First-principles data

hexagonal SrPtZn(11-20) (P6$_{3}$/mmc), thickness t = 8.7 Å; PBEsol; surface energy per unit area 0.96 J/m²
tetragonal PtPd$_{2}$Cu$_{9}$ (P4/mmm), neutral Cu-site vacancy (V$_\text{Cu}$) (site 4 of 4), 48 atoms per supercell; r²SCAN; average outward displacement of the defect's nearest neighbors -0.024 angstrom; largest atomic shift in the host crystal 0.067 angstrom
rhombohedral BaSrTe$_{2}$ (R-3m), neutral Cu interstitial defect (Cu$_\text{i}$), 28-atom simulation cell, with respect to the elemental phases; HSE06 (remark: doubtful: it includes the strain energy of another functional's geometry); formation enthalpy 1.63 eV
cubic SrCaSn (F-43m); TASK; electron effective mass 0.48 m_e